PBEsol on r2SCAN+rVV10 geometries predicts that a ferroelectric Pca2_1 Hf₀.₅Zr₀.₅O₂(001) film sandwiched between O-terminated IrO₂(100) electrodes under short-circuit conditions (8 cation planes thick, ordered alloy, rutile IrO2 strained to fit the film, abrupt single-domain model, polarization counted from cubic fluorite, with 1/2 N added for each outermost cation at its top interface, polarized away from the top interface) (remark: not checked against measurements; an electrode reconstructed; the reference film became distorted at an interface; includes any change in the interface's reconstruction) has an energy of the N-enriched interface relative to the stoichiometric one (N₂ reservoir at 0 K, no corrections) of 1.89 eV per N added.